At the r²SCAN+U level, chromium vanadium oxide (Cr2VO5) in I41/amd, #141 shows an in-plane electron effective mass m*_ab of 1.4 mₑ and an electron effective mass m_e* along the c direction of 1.9 mₑ. At the r2SCAN level, NaGaNb(PO4)3 in R3c, #161 shows an in-plane electron effective mass m*_ab of 6.0 mₑ and an electron effective mass m_e* along the c direction of 5.7 mₑ. At the r²SCAN+rVV10 level, Cu3(TeO3)2I2 in C2/m, #12 shows an electron effective mass along the b axis of 0.81 mₑ, an electron mass 13° off the [101] direction of 2.2 mₑ and an electron mass 17° off the [10−1] direction of 3.1 mₑ. At the r²SCAN+rVV10 level, C7H9CuIN in C2/c shows an electron m* at 9° relative to the a–b plane normal of 2.0 mₑ, an electron effective mass along the b axis of 3.0 mₑ and an electron m* at 9° relative to the a axis of 3.2 mₑ. According to r²SCAN+rVV10, Fr2NbBr4Cl2 in I4/mmm, #139 has an in-plane electron effective mass m*_ab of 3.6 mₑ and an electron effective mass m_e* along the c direction of 2.0 mₑ. According to r2SCAN, thallium lanthanum neptunium oxide (TlLa2NpO8) in P2/m, #10 has a m_e* along a of 1.7 mₑ. According to r2SCAN, RbLiSO4 in P21/c, #14 has an electron mass 20° off the [10−1] direction of 0.56 mₑ, an electron mass 21° off the [101] direction of 0.57 mₑ and an electron effective mass along the b axis of 0.62 mₑ. According to r²SCAN+rVV10, strontium cerium hafnium arsenide (Sr3Ce2HfAs6) in C2/m, #12 has an electron m* at 9° relative to the a–b plane normal of 22 mₑ, an electron m* at 9° relative to the a axis of 31 mₑ and an electron effective mass along the b axis of 34 mₑ. At the r²SCAN+U level, Cr2Am(P2O7)2 in P-1 shows an electron mass 15° off the [110] direction of 6.6 mₑ and an electron mass 15° off the [1−10] direction of 8.2 mₑ. According to r²SCAN+U, rubidium iron oxide (Rb3FeO3) in C2/m, #12 has an electron mass 4° off the [101] direction of 0.60 mₑ, an electron mass 2° off the [10−1] direction of 0.69 mₑ and an electron effective mass along the b axis of 0.71 mₑ. According to r2SCAN, thallium silver gallium fluoride (TlAg2GaF6) in R-3, #148 has an in-plane electron effective mass m*_ab of 0.80 mₑ and an electron effective mass m_e* along the c direction of 0.82 mₑ. According to r²SCAN+rVV10, Ba2ThS6 in P42/nmc has an in-plane electron effective mass m*_ab of 0.34 mₑ. At the r²SCAN+rVV10 level, C5H4O3 in P212121 shows a m_e* along a of 1.9 mₑ, an electron effective mass along the b axis of 15 mₑ and an electron effective mass m_e* along the c direction of 27 mₑ. At the r2SCAN level, LiCeZnAs2 in P3m1 shows an in-plane electron effective mass m*_ab of 0.57 mₑ and an electron effective mass m_e* along the c direction of 1.0 mₑ. At the r2SCAN level, K2IF5 in P-1 shows an electron mass 9° off the [110] direction of 2.5 mₑ, an electron mass 19° off the [101] direction of 4.9 mₑ and an electron mass 11° off the [1−1−1] direction of 6.2 mₑ. According to r2SCAN, Ba4Mg3H14 in P-62m has an in-plane electron effective mass m*_ab of 1.1 mₑ and an electron effective mass m_e* along the c direction of 0.70 mₑ.